Computed values

Crystal  Symmetry  Functional  Remark  Result
ZrTiGe  P4/nmm, no. 129  HSE06  -  N(E) within ~0.4 eV of EF 0.607 states/eV per atom
Sr4Ag  Pm-3m, no. 221  HSE06  without LO-TO splitting  maximum zone-center phonon frequency (no LO-TO splitting) 134 cm-1
HfCu4Ga  F-43m, no. 216  HISS+SOC  without LO-TO splitting  maximum zone-center phonon frequency (no LO-TO splitting) 340 cm-1
Cd4SrO5  I4/m, no. 87  r2SCAN  -  orientationally averaged effective hole mass (harmonic average) 1.276 m₀